Computed values

With Boltzmann equation in r2SCAN, with Li's mass set to 1, we obtain for cubic K2LiAlF6 (temperature: 300, mass of: Li, mass: 1.0) a directionally averaged κL at 300 K from the r2SCAN phonon BTE with one element's mass altered of 3.67 W/mK, a r2SCAN Boltzmann-transport lattice thermal conductivity κl along the best-conducting direction at 300 K after mass substitution on one element of 3.67 W/mK, a smallest principal component of the lattice thermal conductivity tensor at 300 K from the Boltzmann transport equation with r²SCAN and a modified mass for one element of 3.67 W/mK, a ratio of κph along the most conductive direction to that along the least conductive at 300 K with one element assigned a different mass (Boltzmann transport, r²SCAN meta-GGA) of 1.00, a direction-averaged κL at 300 K without isotope scattering (r2SCAN phonon BTE, modified atomic mass for one element) of 3.68 W/mK and a mean relative phonon linewidth at 300 K (BTE, r2SCAN, one element's mass changed) of 3.56 %.
Calculations on chalcopyrite cadmium silicon arsenide (temperature: 300, mass of: Cd, mass: 24.3) with Boltzmann equation in r2SCAN, with Cd's mass set to 24.3 yield a directionally averaged κL at 300 K from the r2SCAN phonon BTE with one element's mass altered of 16.65 W/mK, a r2SCAN Boltzmann-transport lattice thermal conductivity κl along the best-conducting direction at 300 K after mass substitution on one element of 17.39 W/mK, a smallest principal component of the lattice thermal conductivity tensor at 300 K from the Boltzmann transport equation with r²SCAN and a modified mass for one element of 15.18 W/mK, a ratio of κph along the most conductive direction to that along the least conductive at 300 K with one element assigned a different mass (Boltzmann transport, r²SCAN meta-GGA) of 1.15, a direction-averaged κL at 300 K without isotope scattering (r2SCAN phonon BTE, modified atomic mass for one element) of 16.75 W/mK and a mean relative phonon linewidth at 300 K (BTE, r2SCAN, one element's mass changed) of 0.66 %.
With Boltzmann equation in r2SCAN, with Ag's mass set to 6.9, we obtain for tetragonal silver aluminum telluride (I-42d) (temperature: 300, mass of: Ag, mass: 6.9) a directionally averaged κL at 300 K from the r2SCAN phonon BTE with one element's mass altered of 4.24 W/mK, a r2SCAN Boltzmann-transport lattice thermal conductivity κl along the best-conducting direction at 300 K after mass substitution on one element of 4.34 W/mK, a smallest principal component of the lattice thermal conductivity tensor at 300 K from the Boltzmann transport equation with r²SCAN and a modified mass for one element of 4.03 W/mK, a ratio of κph along the most conductive direction to that along the least conductive at 300 K with one element assigned a different mass (Boltzmann transport, r²SCAN meta-GGA) of 1.08, a direction-averaged κL at 300 K without isotope scattering (r2SCAN phonon BTE, modified atomic mass for one element) of 4.33 W/mK and a mean relative phonon linewidth at 300 K (BTE, r2SCAN, one element's mass changed) of 3.21 %.
With Boltzmann equation in r2SCAN, with Se's mass set to 32.1, we obtain for stannite CuZn2GaSe4 (I-42m) (temperature: 300, mass of: Se, mass: 32.1) a directionally averaged κL at 300 K from the r2SCAN phonon BTE with one element's mass altered of 14.40 W/mK, a r2SCAN Boltzmann-transport lattice thermal conductivity κl along the best-conducting direction at 300 K after mass substitution on one element of 15.02 W/mK, a smallest principal component of the lattice thermal conductivity tensor at 300 K from the Boltzmann transport equation with r²SCAN and a modified mass for one element of 14.09 W/mK, a ratio of κph along the most conductive direction to that along the least conductive at 300 K with one element assigned a different mass (Boltzmann transport, r²SCAN meta-GGA) of 1.07, a direction-averaged κL at 300 K without isotope scattering (r2SCAN phonon BTE, modified atomic mass for one element) of 14.73 W/mK and a mean relative phonon linewidth at 300 K (BTE, r2SCAN, one element's mass changed) of 1.69 %.
With Boltzmann equation in r2SCAN, with Sc's mass set to 175, we obtain for orthorhombic SrSc2S4 (Pnma) (temperature: 300, mass of: Sc, mass: 175.0) a directionally averaged κL at 300 K from the r2SCAN phonon BTE with one element's mass altered of 3.19 W/mK, a r2SCAN Boltzmann-transport lattice thermal conductivity κl along the best-conducting direction at 300 K after mass substitution on one element of 4.55 W/mK, a smallest principal component of the lattice thermal conductivity tensor at 300 K from the Boltzmann transport equation with r²SCAN and a modified mass for one element of 2.37 W/mK, a ratio of κph along the most conductive direction to that along the least conductive at 300 K with one element assigned a different mass (Boltzmann transport, r²SCAN meta-GGA) of 1.92, a direction-averaged κL at 300 K without isotope scattering (r2SCAN phonon BTE, modified atomic mass for one element) of 3.20 W/mK and a mean relative phonon linewidth at 300 K (BTE, r2SCAN, one element's mass changed) of 1.95 %.
Calculations on YScSiO5 (C2/c) (temperature: 300, mass of: Y, mass: 45.0) with Boltzmann equation in r2SCAN, with Y's mass set to 45 yield a directionally averaged κL at 300 K from the r2SCAN phonon BTE with one element's mass altered of 4.74 W/mK, a r2SCAN Boltzmann-transport lattice thermal conductivity κl along the best-conducting direction at 300 K after mass substitution on one element of 4.91 W/mK, a smallest principal component of the lattice thermal conductivity tensor at 300 K from the Boltzmann transport equation with r²SCAN and a modified mass for one element of 4.61 W/mK, a ratio of κph along the most conductive direction to that along the least conductive at 300 K with one element assigned a different mass (Boltzmann transport, r²SCAN meta-GGA) of 1.06, a direction-averaged κL at 300 K without isotope scattering (r2SCAN phonon BTE, modified atomic mass for one element) of 4.74 W/mK and a mean relative phonon linewidth at 300 K (BTE, r2SCAN, one element's mass changed) of 1.76 %.
Calculations on wolframite InTaO4 (P2/c) (temperature: 300, grain: 20, mass of: Ta, mass: 49.0) with Boltzmann equation in r2SCAN, with Ta's mass set to 49 yield a directionally averaged κL at 300 K from the r2SCAN phonon BTE with one element's mass altered of 11.53 W/mK, a r2SCAN Boltzmann-transport lattice thermal conductivity κl along the best-conducting direction at 300 K after mass substitution on one element of 14.40 W/mK, a smallest principal component of the lattice thermal conductivity tensor at 300 K from the Boltzmann transport equation with r²SCAN and a modified mass for one element of 8.61 W/mK, a ratio of κph along the most conductive direction to that along the least conductive at 300 K with one element assigned a different mass (Boltzmann transport, r²SCAN meta-GGA) of 1.67, a direction-averaged κL at 300 K without isotope scattering (r2SCAN phonon BTE, modified atomic mass for one element) of 11.54 W/mK and a mean relative phonon linewidth at 300 K (BTE, r2SCAN, one element's mass changed) of 1.42 %.
Calculations on orthorhombic Al5Sb3Te3 (Pmm2) (temperature: 300, mass of: Al, mass: 115.0) with Boltzmann equation in r2SCAN, with Al's mass set to 115 yield a directionally averaged κL at 300 K from the r2SCAN phonon BTE with one element's mass altered of 6.30 W/mK, a r2SCAN Boltzmann-transport lattice thermal conductivity κl along the best-conducting direction at 300 K after mass substitution on one element of 9.15 W/mK, a smallest principal component of the lattice thermal conductivity tensor at 300 K from the Boltzmann transport equation with r²SCAN and a modified mass for one element of 4.00 W/mK, a ratio of κph along the most conductive direction to that along the least conductive at 300 K with one element assigned a different mass (Boltzmann transport, r²SCAN meta-GGA) of 2.29, a direction-averaged κL at 300 K without isotope scattering (r2SCAN phonon BTE, modified atomic mass for one element) of 6.38 W/mK and a mean relative phonon linewidth at 300 K (BTE, r2SCAN, one element's mass changed) of 0.70 %.
With Boltzmann equation in r2SCAN, with Mg's mass set to 112.4, we obtain for spinel MgRh2O4 (Fd-3m) (temperature: 300, mass of: Mg, mass: 112.4) a directionally averaged κL at 300 K from the r2SCAN phonon BTE with one element's mass altered of 40.51 W/mK, a r2SCAN Boltzmann-transport lattice thermal conductivity κl along the best-conducting direction at 300 K after mass substitution on one element of 40.51 W/mK, a smallest principal component of the lattice thermal conductivity tensor at 300 K from the Boltzmann transport equation with r²SCAN and a modified mass for one element of 40.51 W/mK, a ratio of κph along the most conductive direction to that along the least conductive at 300 K with one element assigned a different mass (Boltzmann transport, r²SCAN meta-GGA) of 1.00, a direction-averaged κL at 300 K without isotope scattering (r2SCAN phonon BTE, modified atomic mass for one element) of 43.15 W/mK and a mean relative phonon linewidth at 300 K (BTE, r2SCAN, one element's mass changed) of 0.40 %.
Calculations on tetragonal ordered Ga0.5Al0.5P (P-4m2) (temperature: 300, grain: 20, mass of: Ga, mass: 27.0) with Boltzmann equation in r2SCAN, with Ga's mass set to 27 yield a directionally averaged κL at 300 K from the r2SCAN phonon BTE with one element's mass altered of 96.65 W/mK, a r2SCAN Boltzmann-transport lattice thermal conductivity κl along the best-conducting direction at 300 K after mass substitution on one element of 97.83 W/mK, a smallest principal component of the lattice thermal conductivity tensor at 300 K from the Boltzmann transport equation with r²SCAN and a modified mass for one element of 94.29 W/mK, a ratio of κph along the most conductive direction to that along the least conductive at 300 K with one element assigned a different mass (Boltzmann transport, r²SCAN meta-GGA) of 1.04, a direction-averaged κL at 300 K without isotope scattering (r2SCAN phonon BTE, modified atomic mass for one element) of 98.23 W/mK and a mean relative phonon linewidth at 300 K (BTE, r2SCAN, one element's mass changed) of 0.29 %.
Calculations on hexagonal LuGaO3 (P6_3cm) (temperature: 300, mass of: Lu, mass: 69.7) with Boltzmann equation in r2SCAN, with Lu's mass set to 69.7 yield a directionally averaged κL at 300 K from the r2SCAN phonon BTE with one element's mass altered of 15.74 W/mK, a r2SCAN Boltzmann-transport lattice thermal conductivity κl along the best-conducting direction at 300 K after mass substitution on one element of 19.16 W/mK, a smallest principal component of the lattice thermal conductivity tensor at 300 K from the Boltzmann transport equation with r²SCAN and a modified mass for one element of 14.04 W/mK, a ratio of κph along the most conductive direction to that along the least conductive at 300 K with one element assigned a different mass (Boltzmann transport, r²SCAN meta-GGA) of 1.36, a direction-averaged κL at 300 K without isotope scattering (r2SCAN phonon BTE, modified atomic mass for one element) of 15.97 W/mK and a mean relative phonon linewidth at 300 K (BTE, r2SCAN, one element's mass changed) of 1.87 %.
Calculations on cubic OsSn (P2_13) (temperature: 300, mass of: Sn, mass: 72.6) with Boltzmann equation in r2SCAN, with Sn's mass set to 72.6 yield a directionally averaged κL at 300 K from the r2SCAN phonon BTE with one element's mass altered of 3.86 W/mK, a r2SCAN Boltzmann-transport lattice thermal conductivity κl along the best-conducting direction at 300 K after mass substitution on one element of 3.86 W/mK, a smallest principal component of the lattice thermal conductivity tensor at 300 K from the Boltzmann transport equation with r²SCAN and a modified mass for one element of 3.86 W/mK, a ratio of κph along the most conductive direction to that along the least conductive at 300 K with one element assigned a different mass (Boltzmann transport, r²SCAN meta-GGA) of 1.00, a direction-averaged κL at 300 K without isotope scattering (r2SCAN phonon BTE, modified atomic mass for one element) of 3.88 W/mK and a mean relative phonon linewidth at 300 K (BTE, r2SCAN, one element's mass changed) of 1.66 %.
With Boltzmann equation in r2SCAN, with Zn's mass set to 9, we obtain for monoclinic LiZnBO3 (Cc) (temperature: 300, grain: 20, mass of: Zn, mass: 9.0) a directionally averaged κL at 300 K from the r2SCAN phonon BTE with one element's mass altered of 6.60 W/mK, a r2SCAN Boltzmann-transport lattice thermal conductivity κl along the best-conducting direction at 300 K after mass substitution on one element of 8.49 W/mK, a smallest principal component of the lattice thermal conductivity tensor at 300 K from the Boltzmann transport equation with r²SCAN and a modified mass for one element of 4.43 W/mK, a ratio of κph along the most conductive direction to that along the least conductive at 300 K with one element assigned a different mass (Boltzmann transport, r²SCAN meta-GGA) of 1.92, a direction-averaged κL at 300 K without isotope scattering (r2SCAN phonon BTE, modified atomic mass for one element) of 6.68 W/mK and a mean relative phonon linewidth at 300 K (BTE, r2SCAN, one element's mass changed) of 3.31 %.
With Boltzmann equation in r2SCAN, with Na's mass set to 6.9, we obtain for NaInSi2O6 clinopyroxene (temperature: 300, mass of: Na, mass: 6.9) a directionally averaged κL at 300 K from the r2SCAN phonon BTE with one element's mass altered of 6.38 W/mK, a r2SCAN Boltzmann-transport lattice thermal conductivity κl along the best-conducting direction at 300 K after mass substitution on one element of 8.67 W/mK, a smallest principal component of the lattice thermal conductivity tensor at 300 K from the Boltzmann transport equation with r²SCAN and a modified mass for one element of 5.06 W/mK, a ratio of κph along the most conductive direction to that along the least conductive at 300 K with one element assigned a different mass (Boltzmann transport, r²SCAN meta-GGA) of 1.71, a direction-averaged κL at 300 K without isotope scattering (r2SCAN phonon BTE, modified atomic mass for one element) of 6.39 W/mK and a mean relative phonon linewidth at 300 K (BTE, r2SCAN, one element's mass changed) of 2.53 %.
With Boltzmann equation in r2SCAN, with Pt's mass set to 57.5, we obtain for orthorhombic ZnPt3O6 (Cmmm) (temperature: 300, mass of: Pt, mass: 57.5) a directionally averaged κL at 300 K from the r2SCAN phonon BTE with one element's mass altered of 18.53 W/mK, a r2SCAN Boltzmann-transport lattice thermal conductivity κl along the best-conducting direction at 300 K after mass substitution on one element of 25.33 W/mK, a smallest principal component of the lattice thermal conductivity tensor at 300 K from the Boltzmann transport equation with r²SCAN and a modified mass for one element of 13.91 W/mK, a ratio of κph along the most conductive direction to that along the least conductive at 300 K with one element assigned a different mass (Boltzmann transport, r²SCAN meta-GGA) of 1.82, a direction-averaged κL at 300 K without isotope scattering (r2SCAN phonon BTE, modified atomic mass for one element) of 18.83 W/mK and a mean relative phonon linewidth at 300 K (BTE, r2SCAN, one element's mass changed) of 1.58 %.
Calculations on Ba4OF6 (P42/nmc) (temperature: 300, mass of: F, mass: 127.6) with Boltzmann equation in r2SCAN, with F's mass set to 127.6 yield a directionally averaged κL at 300 K from the r2SCAN phonon BTE with one element's mass altered of 1.87 W/mK, a r2SCAN Boltzmann-transport lattice thermal conductivity κl along the best-conducting direction at 300 K after mass substitution on one element of 1.87 W/mK, a smallest principal component of the lattice thermal conductivity tensor at 300 K from the Boltzmann transport equation with r²SCAN and a modified mass for one element of 1.86 W/mK, a ratio of κph along the most conductive direction to that along the least conductive at 300 K with one element assigned a different mass (Boltzmann transport, r²SCAN meta-GGA) of 1.01, a direction-averaged κL at 300 K without isotope scattering (r2SCAN phonon BTE, modified atomic mass for one element) of 1.87 W/mK and a mean relative phonon linewidth at 300 K (BTE, r2SCAN, one element's mass changed) of 2.86 %.
Calculations on chalcopyrite ZnSiAs2 (I-42d) (temperature: 300, grain: 20, mass of: Si, mass: 65.4) with Boltzmann equation in r2SCAN, with Si's mass set to 65.4 yield a directionally averaged κL at 300 K from the r2SCAN phonon BTE with one element's mass altered of 21.89 W/mK, a r2SCAN Boltzmann-transport lattice thermal conductivity κl along the best-conducting direction at 300 K after mass substitution on one element of 21.93 W/mK, a smallest principal component of the lattice thermal conductivity tensor at 300 K from the Boltzmann transport equation with r²SCAN and a modified mass for one element of 21.81 W/mK, a ratio of κph along the most conductive direction to that along the least conductive at 300 K with one element assigned a different mass (Boltzmann transport, r²SCAN meta-GGA) of 1.01, a direction-averaged κL at 300 K without isotope scattering (r2SCAN phonon BTE, modified atomic mass for one element) of 22.42 W/mK and a mean relative phonon linewidth at 300 K (BTE, r2SCAN, one element's mass changed) of 0.55 %.
With Boltzmann equation in r2SCAN+rVV10, with S's mass set to 79, we obtain for rhombohedral ordered Mg0.5Zn0.5Te0.5S0.5 (R3m) (temperature: 300, grain: 20, mass of: S, mass: 79.0) a directionally averaged κL at 300 K from the r2SCAN phonon BTE with one element's mass altered of 15.99 W/mK, a r2SCAN Boltzmann-transport lattice thermal conductivity κl along the best-conducting direction at 300 K after mass substitution on one element of 17.61 W/mK, a smallest principal component of the lattice thermal conductivity tensor at 300 K from the Boltzmann transport equation with r²SCAN and a modified mass for one element of 12.76 W/mK, a ratio of κph along the most conductive direction to that along the least conductive at 300 K with one element assigned a different mass (Boltzmann transport, r²SCAN meta-GGA) of 1.38, a direction-averaged κL at 300 K without isotope scattering (r2SCAN phonon BTE, modified atomic mass for one element) of 16.67 W/mK and a mean relative phonon linewidth at 300 K (BTE, r2SCAN, one element's mass changed) of 0.88 %.
Calculations on orthorhombic K2Zn3SiAs4 (C222) (temperature: 300, grain: 50, mass of: Zn, mass: 16.0) with Boltzmann equation in r2SCAN, with Zn's mass set to 16 yield a directionally averaged κL at 300 K from the r2SCAN phonon BTE with one element's mass altered of 1.88 W/mK, a r2SCAN Boltzmann-transport lattice thermal conductivity κl along the best-conducting direction at 300 K after mass substitution on one element of 2.44 W/mK, a smallest principal component of the lattice thermal conductivity tensor at 300 K from the Boltzmann transport equation with r²SCAN and a modified mass for one element of 0.77 W/mK, a ratio of κph along the most conductive direction to that along the least conductive at 300 K with one element assigned a different mass (Boltzmann transport, r²SCAN meta-GGA) of 3.14, a direction-averaged κL at 300 K without isotope scattering (r2SCAN phonon BTE, modified atomic mass for one element) of 1.89 W/mK and a mean relative phonon linewidth at 300 K (BTE, r2SCAN, one element's mass changed) of 3.41 %.
Calculations on monoclinic Ag2MgSiTeS3 (Cm) (temperature: 300, mass of: S, mass: 79.0) with Boltzmann equation in r2SCAN, with S's mass set to 79 yield a directionally averaged κL at 300 K from the r2SCAN phonon BTE with one element's mass altered of 0.69 W/mK, a r2SCAN Boltzmann-transport lattice thermal conductivity κl along the best-conducting direction at 300 K after mass substitution on one element of 0.83 W/mK, a smallest principal component of the lattice thermal conductivity tensor at 300 K from the Boltzmann transport equation with r²SCAN and a modified mass for one element of 0.58 W/mK, a ratio of κph along the most conductive direction to that along the least conductive at 300 K with one element assigned a different mass (Boltzmann transport, r²SCAN meta-GGA) of 1.44, a direction-averaged κL at 300 K without isotope scattering (r2SCAN phonon BTE, modified atomic mass for one element) of 0.71 W/mK and a mean relative phonon linewidth at 300 K (BTE, r2SCAN, one element's mass changed) of 6.14 %.
Calculations on chalcopyrite BeSnAs2 (temperature: 300, mass of: Be, mass: 65.4) with Boltzmann equation in r2SCAN, with Be's mass set to 65.4 yield a directionally averaged κL at 300 K from the r2SCAN phonon BTE with one element's mass altered of 20.25 W/mK, a r2SCAN Boltzmann-transport lattice thermal conductivity κl along the best-conducting direction at 300 K after mass substitution on one element of 20.66 W/mK, a smallest principal component of the lattice thermal conductivity tensor at 300 K from the Boltzmann transport equation with r²SCAN and a modified mass for one element of 19.44 W/mK, a ratio of κph along the most conductive direction to that along the least conductive at 300 K with one element assigned a different mass (Boltzmann transport, r²SCAN meta-GGA) of 1.06, a direction-averaged κL at 300 K without isotope scattering (r2SCAN phonon BTE, modified atomic mass for one element) of 20.73 W/mK and a mean relative phonon linewidth at 300 K (BTE, r2SCAN, one element's mass changed) of 0.47 %.
Calculations on triclinic SrNb4O10 (P1) (temperature: 300, mass of: Nb, mass: 180.9) with Boltzmann equation in r2SCAN, with Nb's mass set to 180.9 yield a directionally averaged κL at 300 K from the r2SCAN phonon BTE with one element's mass altered of 3.43 W/mK, a r2SCAN Boltzmann-transport lattice thermal conductivity κl along the best-conducting direction at 300 K after mass substitution on one element of 4.04 W/mK, a smallest principal component of the lattice thermal conductivity tensor at 300 K from the Boltzmann transport equation with r²SCAN and a modified mass for one element of 2.56 W/mK, a ratio of κph along the most conductive direction to that along the least conductive at 300 K with one element assigned a different mass (Boltzmann transport, r²SCAN meta-GGA) of 1.58, a direction-averaged κL at 300 K without isotope scattering (r2SCAN phonon BTE, modified atomic mass for one element) of 3.43 W/mK and a mean relative phonon linewidth at 300 K (BTE, r2SCAN, one element's mass changed) of 2.30 %.
Calculations on cubic Cd6SnO8 (Fm-3m) (temperature: 300, mass of: Sn, mass: 72.6) with Boltzmann equation in r2SCAN, with Sn's mass set to 72.6 yield a directionally averaged κL at 300 K from the r2SCAN phonon BTE with one element's mass altered of 4.29 W/mK, a r2SCAN Boltzmann-transport lattice thermal conductivity κl along the best-conducting direction at 300 K after mass substitution on one element of 4.29 W/mK, a smallest principal component of the lattice thermal conductivity tensor at 300 K from the Boltzmann transport equation with r²SCAN and a modified mass for one element of 4.29 W/mK, a ratio of κph along the most conductive direction to that along the least conductive at 300 K with one element assigned a different mass (Boltzmann transport, r²SCAN meta-GGA) of 1.00, a direction-averaged κL at 300 K without isotope scattering (r2SCAN phonon BTE, modified atomic mass for one element) of 4.32 W/mK and a mean relative phonon linewidth at 300 K (BTE, r2SCAN, one element's mass changed) of 4.74 %.
Calculations on orthorhombic Ca2AgCoN2 (Pmmm) (temperature: 300, mass of: Ag, mass: 63.5) with Boltzmann equation in r2SCAN, with Ag's mass set to 63.5 (remark: without scattering by spins) yield a directionally averaged κL at 300 K from the r2SCAN phonon BTE with one element's mass altered of 7.43 W/mK, a r2SCAN Boltzmann-transport lattice thermal conductivity κl along the best-conducting direction at 300 K after mass substitution on one element of 14.97 W/mK, a smallest principal component of the lattice thermal conductivity tensor at 300 K from the Boltzmann transport equation with r²SCAN and a modified mass for one element of 2.22 W/mK, a ratio of κph along the most conductive direction to that along the least conductive at 300 K with one element assigned a different mass (Boltzmann transport, r²SCAN meta-GGA) of 6.73, a direction-averaged κL at 300 K without isotope scattering (r2SCAN phonon BTE, modified atomic mass for one element) of 7.47 W/mK and a κL along a at 300 K (BTE, r2SCAN, one element's mass modified) of 14.97 W/mK.